First-principles data

Formula; Symmetry; Case; Theory; Remark; Surface energy σ [J/m²]
FeRh5Ga4 (1 1 0) surface; P4/mmm; slab thickness = 8.4 Å; SevenNet-0 (machine-learned potential); -; 1.4
Pt2Pd8Sn; C2/m; (001) surface, 17.8 Å film; DFT (PBEsol); -; 2.2
CsAsF4; C2; (100) surface, 19.0 Å film; PET-MAD-S 1.6 (machine-learned potential); -; 0.1
KTaO3; C2/c; (110) surface, 7.8 Å film; DFT (r2SCAN); -; 0.5
ZrNbGa (1 0 0) surface; P4/nmm; slab thickness = 9.6 Å; r²SCAN+D3(BJ)-ATM; -; 2.4
Hg2Zn3Se5 (1 0 0) surface; Imm2; slab thickness = 8.2 Å; r²SCAN+SOC; doubtful: it includes the strain energy of another functional's geometry; 0.3
CaInF6 (0 0 1) surface; Fm-3m; slab thickness = 12.9 Å; PET-MAD-S 1.6 (machine-learned potential); -; 0.4
PtAg2Cu3; Pmmm; (110) surface, 6.6 Å film; EAM (force field); -; 1.4
Zr2Sn (1 0 0) surface; I4/mmm; slab thickness = 9.3 Å; PET-MAD-S 1.6 (machine-learned potential); -; 1.9
IrPdZnSn; I-4m2; (100) surface, 6.2 Å film; DFT (r2SCAN); -; 1.3
NaF3 (11-20) surface; R-3m; slab thickness = 5.6 Å; hybrid DFT (HSE06); -; 0.2
ScCo6Ge6 (10-11) surface; P6/mmm; slab thickness = 7.5 Å; HISS; doubtful: it includes the strain energy of another functional's geometry; 2.0
orthorhombic SrNbO3 (1 0 0) surface; -; slab thickness = 8.5 Å; SevenNet-0 (machine-learned potential); -; 0.9
Fe4Pt5Ni4 (1 0 1) surface; I4/m; slab thickness = 6.9 Å; DFT (PBEsol); -; 2.6
K2Pd3Te4 (0 0 1) surface; Fmmm; slab thickness = 13.5 Å; PET-MAD-S 1.6 (machine-learned potential); -; 0.1
BaAl2Te4; P4/nbm; (100) surface, 4.2 Å film; PET-OMat-S (machine-learned potential); -; 0.2
TiV2WN2 (0 1 0) surface; Imm2; slab thickness = 8.4 Å; DFT (PBEsol); -; 2.3
AgOF (0 1 0) surface; C2/m; slab thickness = 4.8 Å; DFT (PBEsol); -; 0.1
Sc4CNO2 (1 0 0) surface; I4/mmm; slab thickness = 11.2 Å; hybrid DFT (HSE06); doubtful: it includes the strain energy of another functional's geometry; 1.1
GdPt2Ge2; P4/nmm; (100) surface, 6.4 Å film; hybrid DFT (HSE06); doubtful: it includes the strain energy of another functional's geometry; 1.2
Mg2CdS2Se; Cmc21; (010) surface, 10.7 Å film; DFT (PBEsol); -; 0.5
Au2AgZn; R-3m; (10-10) surface, 8.4 Å film; DFT (PBEsol); doubtful: the cells may differ in a second way, such as a distortion that only some of them made, so their differences needn't come from the stated change; 1.0
aluminium niobate (0 1 0) surface; P21212; slab thickness = 9.9 Å; SevenNet-l3i5 (machine-learned potential); -; 1.0
Hf2TaC2N (11-20) surface; P3m1; slab thickness = 6.4 Å; HSE12s; doubtful: it includes the strain energy of another functional's geometry; 3.5